{"formula": "bare monoclinic HfO2(-111)", "case": "surface Hf atom (bonded to 6 O, and to N of the adsorbate; 1.3 Å below the adsorbate-free surface's top heavy atom; one of 2 alike) beside reacted benzotriazole (split into C6H4N3 (on Hf) and H (on O)), coverage 0.76 per nm²", "xc": "r²SCAN ΔSCF on r²SCAN+rVV10 geometries", "remark": "its lab check passed, but had no case like this; its calibration, in a metal, may not carry over; other products may be lower; less sure for a transition metal in a compound", "Hf 4f7/2 core-level binding energy (CLBE, from the surface's pre-adsorption vacuum level, aligned to one measured peak) [eV]": 21.49}
{"formula": "adsorbate-free W(110)", "case": "Hf atom (bonded to 3 N and C, and to 3 W of the surface) of intact adsorbed HfCp(NMe2)3, areal coverage of 0.88 per square nanometer", "xc": "PBEsol ΔSCF on r²SCAN+rVV10 geometries", "remark": "its lab check passed, but had no case like this; partly dissociated, with a bond stretched by over 18%; its calibration, in a metal, may not carry over; less sure for a transition metal in a compound", "BE(Hf 4f7/2) relative to the Fermi edge with single-line experimental calibration [eV]": 14.81}
{"formula": "α-cristobalite SiO₂(101) surface with 4.9 single silanol groups per nm²", "case": "Hf atom (in C8H20HfN2; bonded to 2 N, and to 2 O of the surface) of the adsorbed product of the step O-Hf(NEt2)3* + H → O-Hf(NEt2)2* + HNEt2 (earlier: Hf(NEt2)4 binds at O-H and loses NEt2 as HNEt2), areal coverage of 0.61 per square nanometer", "xc": "r²SCAN ΔSCF on r²SCAN+rVV10 geometries", "remark": "its lab check passed, but had no case like this; its calibration, in a metal, may not carry over; the product may have lower forms; about the mean of a spin-split line; less sure for a transition metal in a compound", "Hf 4f7/2 core-level binding energy (CLBE, from the surface's pre-adsorption vacuum level, aligned to one measured peak) [eV]": 20.46}
{"formula": "clean Cu₂O(111) surface", "case": "Hf atom (in C13H17HfO; bonded to O and 10 C, and to O of the surface) of reacted Hf(MeCp)2Me(OMe) (split into C13H17HfO (on O) and CH3 (on Cu)), areal coverage of 0.81 per square nanometer", "xc": "PBEsol ΔSCF on r²SCAN+rVV10 geometries", "remark": "its lab check passed, but had no case like this; another termination may be more stable; the surface is metastable, as it has a lower form; includes a rearrangement of the slab; its calibration, in a metal, may not carry over; other products may be lower; less sure, as electrons probably drifted into a level that the hole pulls down; less sure for a transition metal in a compound", "Hf 4f7/2 core-level binding energy (CLBE, from the surface's pre-adsorption vacuum level, aligned to one measured peak) [eV]": 21.21}